Computed values

gaseous Si(O)MeF⁻, doublet, anion of: fluoro(methyl)oxosilicon / ωB97X-D3(BJ) / Hirshfeld spin on the Me ligand: 0.14 / unpaired spin population on fluorine from Hirshfeld analysis: 0.05
gaseous MoO2MeCl⁻, doublet, anion of: chloro(methyl)dioxomolybdenum / ωB97X-D3(BJ) / Hirshfeld spin on the Me ligand: 0.05 / unpaired spin population on chlorine from Hirshfeld analysis: 0.08
gaseous HfCp2Me, name: bis(cyclopentadienyl)(methyl)hafnium / ωB97X-D3(BJ) / Hirshfeld spin on the Me ligand: 0.02
gaseous Mo(O)MeCl, name: chloro(methyl)oxomolybdenum / ωB97X-D3(BJ) / Hirshfeld spin on the Me ligand: 0.07 / unpaired spin population on chlorine from Hirshfeld analysis: 0.07